With optB88-vdW//r2SCAN+rVV10, we obtain for tricarbonyl(trimethylenemethane)ruthenium adsorbed on a full inhibitor layer of butanal (bound by butanal → C4H7O* + ½ H2; 4.0 per nm²) on bare W(110) surface (A = 1.48 nm² per cell) (remark: not checked against measurements) a molecular adsorption energy (negative if bound) of -0.54 eV.
With r2SCAN+rVV10, we obtain for tricarbonyl(trimethylenemethane)ruthenium adsorbed on a full inhibitor layer of trimethoxy(phenyl)silane (bound by SiPh(OMe)3 + H* → SiC8H11O2* + CH4O; 2.1 per nm²) on amorphous SiO2 with 4.1 OH per nm² (1.45 nm² cell) (remark: not checked against measurements; one patch of a glass that a learned potential made; the slab has a lower form) a molecular adsorption energy (negative if bound) of -0.68 eV.